DFT results

When LiSr2AuO4 (P4/mmm, no. 123) is calculated with optB86b-vdW, the effective mass of electrons is 1.07 m_e.
We ran DFT-PBEsol on calcium metatantalate (C2/m, no. 12) and found that its effective mass of electrons is 1.18 m_e.
We ran DFT-PBEsol on CaZn3S4 (Amm2, no. 38) and found that its effective mass of electrons is 0.18 m_e.
We ran DFT-PBEsol on scandium niobate (C2/c, no. 15) and found that its effective mass of electrons is 1.40 m_e.